DFT results

Formula & Symmetry & System & measured & Method & Remark & Result \\
\hline
SiO2 on Si(001) & - & Si dangling bond (backed by three O) with added SH (charge 0; 3.3 Å into the amorphous SiO2 from the interface; nearest its centre are S at 0.8 Å, H at 1.2 Å and Si at 1.5 Å) in a stack & - & PBEsol on HSE06 geometries & atoms' shifts narrowly missed their lab check; one small model of the interface & O 1s ΔBE due to the defect (initial state, single atom, r = 3.7 Å from the defect centre) -0.01 eV; Si 2p ΔBE due to the defect (initial state, single atom, r = 3.8 Å from the defect centre) 0.08 eV; change in O 1s binding energy on introducing the defect (initial-state model, single atom, lower in value of 2 kinds of site 3.9 Å from the defect centre) 0.03 eV; defect-induced O 1s XPS binding energy shift in the initial-state approximation for the one atom of the higher-valued of 2 types located 3.9 Å from the center of the defect 0.11 eV; O 1s ΔBE due to the defect (initial state, single atom, r = 4.0 Å from the defect centre) 0.02 eV; change in Si 2p binding energy on introducing the defect (initial-state model, single atom, lower in value of 2 kinds of site 4.0 Å from the defect centre) 0.00 eV \\
bare Cu(111) versus methylated amorphous SiO2 (a model of SiOCH), with 2.8 Si-CH3 and 1.4 OH per nm² & - & initial uptake of HfCl4 after the inhibitor (dimethylamino)trimethylsilane (100 Pa; a full layer wherever it stays), precursor at 10 Pa & - & transition-state theory on rev-vdW-DF2//r2SCAN+rVV10 (no better than guessing on published processes) & this method missed its lab check on sticking probabilities; first steps on ideal surfaces, not a film's selectivity; one patch of a glass that a learned potential made; the limits are for a further step that takes 1 s or no time; the slab may have a lower form; this approach missed its lab check on selectivity & lower bound on log10 of the ratio of uptake rates, Cu(111) to SiOCH, at 150 °C -1.6; lower bound on log10 of the ratio of uptake rates, Cu(111) to SiOCH, at 250 °C -3.6; lower bound on log10 of the ratio of uptake rates, Cu(111) to SiOCH, at 350 °C -5.0; upper bound of log_10(r_Cu(111)/r_SiOCH), r = uptake rate, at 150 °C 7.2; upper bound of log_10(r_Cu(111)/r_SiOCH), r = uptake rate, at 250 °C 6.5; upper bound of log_10(r_Cu(111)/r_SiOCH), r = uptake rate, at 350 °C 6.0 \\
free-standing HfO₂ slab (parent phase: polar orthorhombic Pca21, orientation: (011), cation layers: 8) & - & P ∥ c, NH₂⁻(ads) on the P+ face and H⁺(ads) on the P− face, 1 of each per 37 Å² cell & - & r2SCAN on r2SCAN+rVV10 geometries & not checked against measurements & surface energy σ (mean of both faces, relative to the crystal and free NH3 at 0 K) 1.38 J m-2; relative energy (references: bulk monoclinic P21/c and free NH₃, 0 K) 462.7 meV per cation; E(parent bulk) − E(monoclinic P21/c bulk) 61.7 meV per cation \\
free-standing Hf₀.₅Zr₀.₅O₂ slab (parent phase: polar orthorhombic Pca21, orientation: (011), cation layers: 8) & - & polar along c, Hf and Zr ordered in alternate layers, positive face carrying 1 extra OH⁻ and negative face 1 extra H⁺ per 37 Å² & - & r2SCAN+rVV10 & not checked against measurements; rough, as the bare film leaves this phase & H₂O adsorption energy per pair of charges placed on the faces, relative to the clean slab (negative if exothermic) -1.334 eV \\
bare Ru(0001) surface & - & (cyclopentadienyl)tris(dimethylamido)hafnium adsorbed on a full inhibitor layer of 1,3-dimethylimidazol-2-ylidene (bound by IMe → C5H7N2* + ½ H2; 3.8 per nm²), less one molecule per cell,, 1.57 nm² supercell & - & transition-state theory on rev-vdW-DF2//r2SCAN+rVV10 & not checked against measurements; with estimated vibrations & activation energy of non-dissociative desorption at 250 °C (Arrhenius) 0.84 eV; lg(k_des/s⁻¹), molecular desorption, T = 150 °C 9.1; lg(k_des/s⁻¹), molecular desorption, T = 250 °C 11.0; lg(k_des/s⁻¹), molecular desorption, T = 350 °C 12.3 \\
isolated Fe⁰–Ga⁰ atom pair & - & state: lowest found, ratio: interaction energy / unscreened nuclear repulsion energy & - & scalar-relativistic r2SCAN & not checked against measurements & screening function at an interatomic distance of 2 Å -0.000189; screening function at an interatomic distance of 2.2 Å -0.000340 \\
the second transition state in the aqueous cleavage of the Si-Br bond of Si(SiH3)3-Br (a cluster model of silicon after a halogen's etch) by water (helped by NH4⁺) & - & 3 further explicit waters, etchant at 1 mol/L, associative path; at this point: Si-Br breaks and H transfer & - & ωB97M-V/SMD//B3LYP-D4 & - & Wiberg bond index (WBI) for the Si-Br bond to the departing group 0.23; partial charge on the central Si from IAO population analysis 0.35 e; IAO charge q(Br) of the leaving atom -0.66 e \\
gaseous Ru(Me-amd)2(CO) & - & name: carbonylbis(N,N'-dimethylacetamidinato)ruthenium & - & r2SCAN-D4//ωB97X-D3(BJ) & not checked against measurements & IE_v 6.17 eV; adiabatic IP 6.08 eV; electron affinity (adiabatic, anion rearranged) 0.89 eV; vertical detachment energy (VDE) of the structurally rearranged anion 2.00 eV \\
orthorhombic Pt₂ScSi & Cmcm & at the r2SCAN equilibrium geometry, lattice constants ordered a < c < b & - & r2SCAN with spin–orbit coupling + Boltzmann transport with a constant relaxation time & the same calculation in r2SCAN missed its lab check on Hall coefficients for a constant mean free path; a component's sign depends on the scattering that is assumed; so anisotropic that a polycrystal's value can lie far from the mean & normal Hall coefficient at 295 K (low field along a, negative for n-type conduction) -3.06 ×10⁻¹⁰ m³/C; weak-field ordinary Hall coefficient at 295 K with the magnetic field along the b axis 2.32 ×10⁻¹⁰ m³/C; ordinary weak-field Hall coefficient at 295 K with the field along the c axis (negative for electron-like carriers) 2.21 ×10⁻¹⁰ m³/C; ordinary ⟨R_H⟩ (295 K, B → 0, orientation average) 0.490 ×10⁻¹⁰ m³/C \\
amorphous Al₂O₃ with 7.2 OH groups/nm² & - & C atom (bonded to 3 H and Al) of intact adsorbed AlMeCl2, coverage 0.90 × 10¹⁴ cm⁻² & - & PBEsol ΔSCF on r2SCAN+rVV10 geometries & not checked against measurements; one small patch, and a learned potential made the glass; the surface is metastable, as it has a lower form & core-level C 1s binding-energy shift (relative to C bonded to 3 H and Al in gaseous AlMeCl2) -1.66 eV \\
dried a-SiO₂ substrate with strained Si exposed at the surface and free OH at 1.4 groups/nm² & - & reaction O-H* + B2H6 → O-B2H5* + H2, 1.45 nm² supercell & - & HSE06-D3(BJ)//r2SCAN+rVV10 & not checked against measurements; one patch of a glass that a learned potential made; other bonds change too; the gaseous product is hardly bound there; the slab has a lower form & reaction energy with the products still adsorbed, referenced to the separated reactants 0.13 eV \\
cubic Ag (elemental silver) & Fm3̄m & unsupported (111) film with a thickness of 4.03 nm, made, 17 monolayers & - & RPBE on rescaled r2SCAN geometries & not checked against measurements & excess energy with respect to bulk at 0 K 0.031 eV per atom; energy relative to bulk, normalised to the nominal surface area (T = 0 K) 0.54 J m-2 \\
one titanium atom on a free-standing graphene sheet with a 21.8° tilt boundary of 5- and 7-membered carbon rings & - & - & - & HSE06+rVV10 on r2SCAN+rVV10 geometries & the same calculation in r2SCAN+rVV10 missed its lab check & binding energy at the most stable site, relative to the free atom (positive = bound) 2.42 eV; ΔE_TS for atom permeation, referenced to the gas-phase atom 2.68 eV; energy change from an adatom on the pristine sheet to the most stable site -1.08 eV; E_TS for penetration vs. adatom on the pristine sheet 4.03 eV \\
TiSi2 & Fddd & (113) surface, outer planes as cut: Si/Ti/Ti/Si at depths of 0.0/0.2/0.8/1.0 Å, axes: 4.8 × 8.3 × 8.5 Å & TiSi2 (Fddd): work function 3.95 eV & optB88-vdW//rev-vdW-DF2 & not checked against measurements; the surface reconstructs far from this termination & work function φ 4.30 eV \\
gas-phase dissociative electron attachment e⁻ + WCl5(PMe3) → WCl5⁻ + PMe3 & - & - & - & B2GP-PLYP-D3(BJ)//ωB97X-D3(BJ) & not checked against measurements & 0 K thermochemical limit for the reaction -1.53 eV \\
Cu₂O(100) surface bearing 5.6 bridging OH groups per nm², representing the native oxide of copper & - & reaction O-H* + HfCp2Cl2 → O-Hf(C5H5)Cl2* + CpH (HfCp2Cl2 = dichlorobis(cyclopentadienyl)hafnium), A = 1.43 nm², P = 10 Pa & - & transition-state theory on HSE06-D3(BJ)//r2SCAN+rVV10 & r2SCAN+rVV10 missed its lab check on sticking probabilities; with estimated vibrations & log10(k/s⁻¹) from the adsorbed state at 250 °C -0.8 \\
gas-phase dissociative electron attachment e⁻ + SnH2(tBu) → SnH(tBu) + H⁻ & - & - & - & PBE0-D3(BJ)//ωB97X-D3(BJ) & not checked against measurements & 0 K thermochemical limit for the reaction 1.46 eV \\
elementary step Mo(NH)(OH)Cl* → Mo(OH)Cl* + NH* on the Mo/N termination of β-Mo₂N(001) & - & - & - & RPBE//rev-vdW-DF2 & this method puts whole depositions too far uphill & reaction energy for separately adsorbed reactants and products 0.10 eV \\
zinc-blende indium(III) phosphide & - & Si substitutional on P, spin-polarized, total moment 1 μB at charge state 0 and 0 μB at charge state -1 & - & r2SCAN meta-GGA & depends on the cell's size; such values missed their lab check & emission FWHM at 0 K for electron capture in charge state 0 0.10 eV \\
bare Pt(111) & - & MoCl5 adsorbed on a full inhibitor layer of aniline (bound by aniline → aniline*; 1.8 per nm²), 1.67 nm² cell & - & transition-state theory on rev-vdW-DF2//r2SCAN+rVV10 & not checked against measurements; with estimated vibrations & activation energy of non-dissociative desorption at 400 °C (Arrhenius) 1.92 eV; lg(k_des/s⁻¹), molecular desorption, T = 250 °C -0.3; lg(k_des/s⁻¹), molecular desorption, T = 400 °C 3.8; lg(k_des/s⁻¹), molecular desorption, T = 550 °C 6.4 \\
zinc and titanium co-doped AlN, rocksalt phase, at 12.5% and 12.5% of the cation sites, respectively & - & stress-free, Al₃₆Zn₆Ti₆N₄₈ SQS supercell, one configuration & - & r2SCAN+rVV10 & this method missed its lab check & relative energy with respect to the wurtzite phase 245.4 meV per formula unit \\
N₂O on the fluorinated β-Ga₂O₃(010) surface carrying 2.9 terminal and 8.7 bridging F atoms per nm² & - & molecularly adsorbed at 0.73 per nm² & - & r2SCAN+rVV10 & not checked against measurements; the surface is metastable, as it has a lower form & adsorption energy, defined as E(adsorbate/surface) − E(surface) − E(free adsorbate) -0.67 eV \\
the aqueous cleavage of the Si-O bond of SiH(OSiH3)2-OSiH3 (a cluster model of hydrogen silsesquioxane) by water & - & 3 further explicit waters, in pure water, associative path & - & PBE0-D3(BJ)/SMD//B3LYP-D4 & this method missed its lab check; the change with temperature is unreliable & log10 of the per-bond transition state theory rate in s⁻¹ at 80 °C in pure H2O -0.6; log10 of the per-bond transition state theory rate in s⁻¹ at 160 °C in pure H2O 0.1 \\
an isolated pair of neutral S and K atoms & - & lowest electronic state found, spin-unrestricted & - & scalar-relativistic Hartree-Fock & unlike r2SCAN's & N↑ − N↓ at 0.7 Å separation 5; N↑ − N↓ at 0.8 Å separation 5 \\